DFT results

compound & case & functional & remark & thermodynamic charge-state transition energy (+1/-1) from the valence band top of In$_{0.5}$Ga$_{0.5}$As [eV] \\
\hline
In vacancy near the Al$_{2}$O$_{3}$/As-terminated In$_{0.5}$Ga$_{0.5}$As(001) interface & 8.4 Å deep in In$_{0.5}$Ga$_{0.5}$As at the lower interface 2, As-terminated In$_{0.5}$Ga$_{0.5}$As(001)/Al$_{2}$O$_{3}$, 4 As neighbours & TASK & one site in one model; a metastable level in HSE06; the defect moves or rebonds away from this site; not converged with the cell's size; a broken-symmetry spin state; the same calculation in HSE06 missed its lab check & 0.18 \\